According to PET-OMAD-S (machine-learned potential), cubic cadmium selenide (space group F4̄3m) has a VRH Poisson's ratio of 0.369, a longitudinal sound velocity vl (polycrystalline) of 3.538 km s⁻¹, a polycrystalline shear wave velocity of 1.611 km s⁻¹ and a Debye characteristic temperature from elastic data of 177.8 K. As measured, CdSe (P63mc) has a Poisson's ratio of 0.37, a longitudinal speed of sound of 3.57 km/s (single crystal, low temperature, resonant Brillouin scattering), a transverse speed of sound of 1.54 km/s (300 K) and a Debye temperature of 181 K.